Computed values

We ran r²SCAN+rVV10 on one H2O molecule in porous organosilicate glass (SiCOH) with two methyl groups to three Si (modelled as Si27C18O45H54) (at one cell's lowest site, centred 2.37 Å from the nearest atom of the undisturbed glass, closest contact H to O 2.02 Å, at rest) (remark: the glass is a bond-switching model) and found that its 7th highest guest harmonic frequency in the frozen-host approximation is 150 cm⁻¹ and its 8th highest guest harmonic frequency in the frozen-host approximation is 90 cm⁻¹. We ran r²SCAN+rVV10 on one HF molecule in SiO2 (amorphous, low density) (single-cell bottleneck in a ring containing 9 silicon and 9 oxygen atoms, center-to-nearest-atom distance 2.56 Å in the pristine glass, closest approach 2.08 Å between H and O, evaluated at the transition state) (remark: the glass is a bond-switching model; a lower path may be missing) and found that its harmonic vibrational frequency of the guest's highest mode with the glass atoms frozen is 3930 cm⁻¹, its 2nd highest harmonic frequency of the guest (host atoms fixed) is 420 cm⁻¹, its harmonic wavenumber ν̃ of the 3rd highest guest mode in a rigid glass matrix is 220 cm⁻¹, its 4th highest guest harmonic frequency in the frozen-host approximation is 140 cm⁻¹ and its 5th highest guest harmonic frequency in the frozen-host approximation is 70 cm⁻¹.